| compound | space group | case | functional | DOS near E_F (about ±0.4 eV) [states/eV per atom] | spin polarisation near the Fermi level [%] | highest spin moment of any atom [μB] |
|---|---|---|---|---|---|---|
| Cu4Ni2SiGeO10 | Cm, no. 8 | +2.25% uniaxial strain along [001] | OFR2 | 0.307 | 6.45 | 1.595 |